Calculated properties

splitting of surface-bound CH<sub>3</sub>CH<sub>2</sub>I into surface-bound CH<sub>3</sub>CHI and H on the molybdenum (110) surface already carrying 2.3 ethylcyclopentadienyl ligands per square nanometer, periodic surface cell of 1.75 square nanometres / harmonic transition-state theory on optB88-vdW//rev-vdW-DF2 (remark: the same calculation in rev-vdW-DF2 missed its lab check on clean surfaces' barriers; may be too fast, as any rise to the separated fragments isn't counted; a reactant or product has no intact minimum; further bonds break past the saddle) / log10 of the forward rate constant in s⁻¹ at 200 °C 1.1 / log10 of the forward rate constant in s⁻¹ at 300 °C 3.0 / log10 of the forward rate constant in s⁻¹ at 400 °C 4.4